Computed values

| Crystal | Space group | System | Method | Remark | Result | measured |
|---|---|---|---|---|---|---|
| Be2Zn3S4Se | I-4m2, #119 | +1.2% shear deformation between [100] and [001] | PBEsol | - | calculated minimum direct energy gap 2.707 eV | - |
| Mg2AsN3 | Cmc21 | - | r2SCAN | - | effective mass of electrons 0.29 m₀ | - |
| CsLaTe2 | R-3m, #166 | - | PBEsol | - | long-wavelength refractive index n_∞ averaged over polarisation directions 2.519 | - |
| Cd3PbS4 | Pm-3m | - | HSE06 | - | polycrystalline transverse sound velocity 2.305 km/s; elastic Debye temperature θ_D 273.8 K | - |
| Ga3AlSb3As | Pm, #6 | - | PBEsol | - | cell volume per atom 27.2 Å^3/atom | - |
| AlGaCO | Pmm2, #25 | - | LDA | - | cell volume per atom 11.5 Å^3/atom | - |
| CrMnAl | I4mm | - | PBEsol | - | enthalpy of formation -0.24 eV per atom | - |
| Ga2Al3N5 | R3m, #160 | - | TPSS | - | effective mass of electrons 0.24 m₀ | - |
| SiC | P4_2/mnm, #136 | [100] axis strained uniaxially by -3% | GW (G₀W₀@r²SCAN) | - | calculated minimum direct energy gap 3.654 eV | unstrained SiC (cubic, F-43m): smallest direct gap = 6.0 eV (300 K) |
| Zn3CdGa2P2N8 | P1 | - | PBEsol | without LO-TO splitting | highest optical phonon frequency at Γ 930 1/cm | - |
| K3SbTe4 | I-43m, #217 | - | HSE06 | - | calculated band-gap energy 0.95 eV | - |
| MoCo2 | Immm, #71 | +3% biaxial strain in (001), no Poisson relaxation | r2SCAN | without LO-TO splitting | highest optical phonon frequency at Γ 241 1/cm | - |